| Formula | Symmetry | Case | Theory | Result |
|---|---|---|---|---|
| hexagonal Sn$_4$Rh$_6$La | No. 187 | antimony atom occupying a tin lattice site (SbSn) (9-fold site), 1 in 12 | r²SCAN | cell parameter a 7.573 Å; length of lattice vector c 4.085 Å; average nearest-neighbor distance at the 9-coordinate dopant site 2.633 Å; change in average atomic volume -0.031 % |
| triclinic RuAgCsBr$_3$Cl$_3$ | No. 1 | - | PET-OMat-S (machine-learned potential) | v$_t$ (polycrystal) 0.950 km s⁻¹; Debye temperature (elastic) 96.10 K |